Calculated properties

Within r²SCAN+rVV10, the reaction SiH4(g) → SiH3* + H* (dissociative adsorption) at two neighbouring rebonded atoms at a step's foot (bare Si and bare Si) on otherwise H-passivated Si(001)-2×1 surface with rebonded SB steps (4.73 nm² surface cell) is found to have a length of the new Si-Si bond in the product of 2.34 Å and a length of the new H-Si bond in the product of 1.49 Å.